one-shot HSE06 on r²SCAN+rVV10 orbitals and geometries run on freestanding anatase (I41/amd) TiO2 (112) slab with 6 cation layers, with 1 × (O added as a peroxide) on each face per 29 Å² cell (remark: not checked against measurements; one-shot gaps come out too wide in this compound; the k-mesh can miss a band edge) finished: electron affinity χ (two-surface average) = 4.67 eV, calculated band gap Eg (counting any surface states) = 4.16 eV
r²SCAN+rVV10 run on bare Ru(0001), reaction Ru(PhEt)(Et-chd) → Ru(PhEt)* + Et-chd* (Ru(PhEt)(Et-chd) = (1-ethyl-1,4-cyclohexadiene)(ethylbenzene)ruthenium) at a full inhibitor layer of (dimethylamino)trimethylsilane (bound by SiMe3(NMe2) → SiC5H14N* + ½ H2; 1.9 per nm²), less one molecule per cell,, 1.57 nm² cell (remark: not checked against measurements; from a constrained structure, not a true saddle; the inhibitors move aside, over an unknown barrier) finished: ΔE‡ relative to the separated reactants = -1.07 eV, activation barrier from the adsorbed state = 0.66 eV, inhibitor-induced shift in transition-state energy (inhibited minus uninhibited surface, each at its best site) = 1.04 eV
optB88-vdW//rev-vdW-DF2 run on CoCp(CO)2 adsorbed on Co/Si-terminated CoSi2(110) (remark: the same calculation in rev-vdW-DF2 missed its lab check) finished: adsorption energy ΔE_ads (exothermic negative) = -1.82 eV, formation energy (reference phases: Co(s), CH4(g), H2O(g), H2(g)) = 7.75 eV
LC-ωPBE-D3(BJ)/SMD//B3LYP-D4 run on solution-phase oxidation by ClO⁻ of the Ge–Si linkage in GeH2(SiH3)–SiH3 (a cluster mimicking SiGe, with water as solvent), 3 further explicit waters, etchant at 1 mol/L, one-step oxidation (remark: this method missed its lab check; ωB97M-V's barriers for Ge and SiGe are far above those from measured etch rates) finished: Δ‡G at 25 °C (greatest increase from the reactants or any preceding local minimum) = 78.6 kJ/mol, common logarithm of the transition-state theory (TST) rate per bond per second in 1 molar etchant at 25 °C = -1.0
transition-state theory with Eckart tunneling on ωB97M-V//ωB97X-D3(BJ) run on the gas-phase reaction CH3CH2SH + SiH(NH2)3 → H2 + Si(NH2)3(SCH2CH3), second reactant: a molecular model of a hydride on nitride; surface modeled: silicon nitride (remark: not checked against measurements) finished: log10(k∞/k_coll) at 100 °C = -28.1, log10(k∞/k_coll) at 200 °C = -23.5, log10(k∞/k_coll) at 300 °C = -20.6, log10(k∞/k_coll) at 400 °C = -18.5
PBEsol ΔSCF on r²SCAN geometries run on metal-insulator-metal stack of monoclinic (010) HfO2 with (001) TiN electrodes and an additional oxygen dose of 3.7 × 10¹⁴ atoms/cm², Ti atom (bonded to 6 N at 1.87 to 2.42 Å and 1 O at 2.10 Å; bonded to the added N; 0.3 Å outside the electrode's outer plane) at interstitial N (1.7 Å into the monoclinic HfO2(010) from the electrode's outer plane) in a stack (remark: atoms' shifts narrowly missed their lab check; one small model of the interface; includes a wider rearrangement of the stack) finished: Ti 2p binding energy shift with respect to the same atom without the defect = 0.09 eV, contribution of initial-state effects to the titanium 2p XPS shift compared with the same atom without the defect = -0.18 eV, Ti 2p ΔBE, final-state part (with defect minus without, same atom) = 0.27 eV
RPBE//rev-vdW-DF2 run on Ta(CH3)3Cl* decomposition to Ta(CH3)2Cl* and CH3* over the N-terminated (10-11) facet of epsilon-TaN (remark: this method puts whole depositions too far uphill) finished: reaction energy relative to isolated adsorbed species, without coadsorbate interactions = -0.50 eV
ωB97X-D3(BJ) run on gas-phase reaction SiCl3(CH2CH2CH3) + HOSiH2OSiH2OH → SiCl2(CH2CH2CH3)(OSiH2OSiH2OH) + HCl, second reactant: a molecular model of a pair of neighbouring silanols; surface modeled: silica finished: Δ‡S at 298 K and 1 bar (singlet PES, referenced to separated reactants) = -206.7 J/(mol K), zero-point energy correction to the activation enthalpy from separated reactants (singlet pathway) = 4.2 kJ/mol